Calculations on the reaction Co(iPr-dad)2* → Co(CH3CH(CH3)NCHCNCH(CH3)CH3)(iPr-dad)* + H* on Co/Si-terminated CoSi2(110) (iPr-dad: 1,4-diisopropyl-1,4-diazabutadiene) with harmonic transition-state theory on RPBE//rev-vdW-DF2 (remark: the reactant is unbound in this method, so this means little) yield a log₁₀ of the forward rate constant kf (s⁻¹) at 200 °C of 1.5, a log₁₀ of the forward rate constant kf (s⁻¹) at 300 °C of 3.3 and a log₁₀ of the forward rate constant kf (s⁻¹) at 400 °C of 4.6.
With r2SCAN+rVV10, we obtain for I41/amd TiO2 (anatase) as a freestanding (100) slab 8 cation layers thick (2 O per face swapped for 2 Cl each, both faces, 2×1 cell of area 72 Å²) (remark: not checked against measurements) an average bond length of 3-fold coordinated surface O of 1.97 Å and an average net atomic charge (Bader) of surface oxygen with 3 cation neighbors of -1.19 e.
With rev-vdW-DF2, we obtain for HCOOH* → CHOH* + O* on Ru(0001) precovered with 2.9 PF3/nm² (1.02 nm² surface supercell) (remark: this method missed its lab check on clean surfaces' barriers) an ETS − EIS, with the adsorbed reactant as initial state of 0.77 eV and a transition-state energy relative to that on the clean surface, both referenced to the gas phase of 0.07 eV.
Calculations on Ti_B in BN (boron nitride) [F-43m] (charge -1, spin 1, about Td symmetry, nucleus: N with 3 B at 1.49 Å and 1 Ti at 1.89 Å, 1.89 Å from the atom with the most spin, mean of 4 alike) with HSE06 yield a ¹⁴N HFC principal value Aii (lowest in magnitude) of -3.02 MHz, an intermediate-magnitude principal value of the ¹⁴N hyperfine tensor of -3.02 MHz, a ¹⁴N HFC tensor principal value of greatest magnitude of -3.15 MHz and a core spin-polarisation contribution to the ¹⁴N Fermi contact term of 0.28 MHz.